Simulation summary

TM run on TaNbN(0 1 0) in P2_1/m, monoclinic, 7.7 Å thick finished: DOS within ~0.2 eV of EF = 0.639 states/eV per atom
DFT (PBEsol) run on L12 Fe3Ni in Pm-3m, (111) surface, 8.0 Å film finished: work function φ = 5.11 eV
vdW-DF2 run on AlB2-type TaB2 in P6/mmm finished: DOS within ~0.4 eV of EF = 0.375 states/eV per atom
DFT (PBEsol) run on Hf4SbAs2P in P-6m2, hexagonal (remark: without LO-TO splitting) finished: ω_max(Γ) = 312 cm⁻¹
B3LYP run on Au3NbTe4 in P-43m, cubic, Cd dopant on an Au site (Cd_Au), 1 out of 12 finished: total magnetic moment per cell = 1 μ_B, maximum local spin moment = 0.426 μ_B
PBEsol+SOC run on WO3 in P63/mcm, N substituting for O (next to 1 W), 1 in 18 finished: total magnetic moment per cell = 0.999 μ_B, maximum local spin moment = 0.452 μ_B, largest orbital moment magnitude on any atom = 0.003 μ_B
DFT (PBEsol) run on TiPd2 in C2/m (remark: doubtful: it relaxed to a cell whose proportions differ from the given one's by over 8%) finished: DOS within ~0.4 eV of EF = 0.646 states/eV per atom
MACE-MPA-0 (machine-learned potential) run on Ba2YSnO6 in Fm-3m finished: modulus of rigidity (Hill average) = 50.97 GPa, E_VRH = 132.2 GPa, C11 = 195.8 GPa, C12 = 64.26 GPa, C44 = 42.96 GPa, Poisson's ratio (Voigt–Reuss–Hill average) = 0.296
TASK run on Mg3SSe2(0 1 0) in Cc, monoclinic, 18.6 Å thick finished: ionization energy = 6.48 eV
HSE06 hybrid DFT run on TaMnNi14 in P4/mmm, tetragonal, neutral interstitial N (N_i), calculated in a cell of 32 atoms finished: total magnetic moment per cell = 21.55 μ_B, maximum local spin moment = 3.904 μ_B
vdW-DF3-opt1 run on Hf3TaC2N2 in Cmmm, orthorhombic, neutral Hf vacancy (V_Hf) (next to 2 C and 4 N), calculated in a cell of 32 atoms finished: DOS within ~0.4 eV of EF = 0.233 states/eV per atom
r2SCAN meta-GGA run on Heusler LiNi2Ge, Co dopant on a Ni site (Co_Ni), 1 out of 16 finished: energy of substitution = 0.53 eV
DFT-LDA run on thortveitite-type Sc2Ge2O7 in C2/m, monoclinic, P dopant on an O site (P_O) (site 2 of 3), 1 out of 21 finished: total magnetic moment per cell = 1 μ_B, maximum local spin moment = 0.286 μ_B
DFT-LDA run on SrYSb(0 0 1) in I4/mmm, tetragonal, 8.6 Å thick (remark: doubtful: it includes the strain energy of another functional's geometry) finished: specific surface energy = 0.54 J/m^2
PET-OMAD-S (machine-learned potential) run on Y6AlSb2 in P-62m, hexagonal finished: incompressibility = 56 GPa
HISS run on YGeBi in Cmcm, (001) surface, 12.4 Å film finished: work function φ = 3.80 eV
vdW-DF2 run on Ba2CaRuO6(1 1 0) in Fm-3m, cubic, 11.7 Å thick (remark: not the ground state) finished: work function φ = 4.13 eV
DFT-LDA run on Cd2HgTe3(0 1 0) in Imm2, orthorhombic, 13.8 Å thick finished: ionization energy = 5.19 eV
r2SCAN meta-GGA run on Pt5Pd in P4/mmm, tetragonal, Li dopant on a Pd site (Li_Pd), 1 out of 4 finished: DOS within ~0.4 eV of EF = 1.365 states/eV per atom
optB88-vdW run on Ir7Ga in Fm-3m, cubic, neutral Ir antisite on the Ga site (Ir_Ga), 32-atom supercell, Ga-rich conditions (remark: doubtful: it includes the strain energy of another functional's geometry) finished: formation energy = 0.36 eV
HSE06 hybrid DFT run on La2Pd3AuAs4 in P-4m2, neutral As vacancy (site 3 of 3), 30-atom cell, from the pure elements (remark: doubtful: it includes the strain energy of another functional's geometry) finished: formation energy = 2.13 eV
HSE06 hybrid DFT run on Zr3FeAl3Si2 in P31m, trigonal, neutral Fe antisite on the Si site (Fe_Si), calculated in a cell of 27 atoms finished: DOS within ~0.4 eV of EF = 0.307 states/eV per atom
r²SCAN+SOC run on MgHfPd2 in P6_3/mmc, hexagonal, Cu dopant on a Pd site (Cu_Pd), 1 out of 16 (remark: doubtful: it includes the strain energy of another functional's geometry) finished: energy of substitution = 1.09 eV
DFT-LDA run on CdHg2SeTe2(1 0 0) in Imm2, orthorhombic, 4.5 Å thick finished: EA = 4.18 eV
BEEF-vdW run on SrLa4Ag5, thin film exposing the (110) face, ca. 8 Å thick, outermost silver exchanged for cadmium finished: DOS within ~0.2 eV of EF = 1.337 states/eV per atom
N12 run on CsK2Au2, thin film exposing the (100) face, ~10 Å thick, indexed on the ordered crystal's axes, outermost K replaced by Na finished: work function φ = 2.21 eV
DFT (PBEsol) run on CdIn11Al12N24 in Amm2 (remark: doubtful: the moment doesn't fit the electron count, so bands are partly filled on this k-mesh) finished: maximum local spin moment = 0.149 μ_B
r2SCAN meta-GGA run on LaYCu2O2Te2 in P4mm, tetragonal, As dopant on a Te site (As_Te) (site 1 of 2), 1 out of 8 finished: unit cell dimension a = 4.066 angstrom, unit-cell edge length c = 9.334 angstrom, average distance from the dopant site to its 4 nearest neighbors = 2.422 angstrom, change in average atomic volume = -1.349 %
HSE06 hybrid DFT run on NaCl-type CdSe, Mn dopant on a Cd site (Mn_Cd), 1 out of 16 finished: total magnetic moment per cell = 4.947 μ_B, maximum local spin moment = 4.462 μ_B
HSE06 hybrid DFT run on Zn2MnPN4 in Fmm2, orthorhombic, Sn dopant on a P site (Sn_P), 1 out of 4 finished: theoretical energy of the lowest unoccupied state relative to the highest occupied state = 0.390 eV, total magnetic moment per cell = 0.987 μ_B, maximum local spin moment = 3.902 μ_B
rMS-RPBEl run on La2Pt3InGa4 in C222, orthorhombic, Cd dopant on a Ga site (Cd_Ga) (site 1 of 3), 1 out of 12 finished: DOS within ~0.4 eV of EF = 0.564 states/eV per atom
DFT (PBEsol) run on Sr2Cu3InSn4 in P-4m2 finished: DOS within ~0.4 eV of EF = 0.325 states/eV per atom